DFT results

- clean monoclinic HfO2(-111) surface, Cl atom (bonded to Hf of the surface) of the adsorbed product of the step SiCl3* → SiCl2* + Cl* (earlier: Si2Cl6 dissociates at its bond to SiCl3; SiCl3 = trichlorosilyl), surface coverage 0.76 nm⁻²: r2SCAN on r2SCAN+rVV10 geometries (remark: the product may have lower forms) Bader charge of Cl (ground state) -0.70 e, Bader charge of Cl (with the core hole, counting its charge) 0.04 e, adsorbate's gain of Bader electrons with the core hole (which overstates the charge transfer) 0.21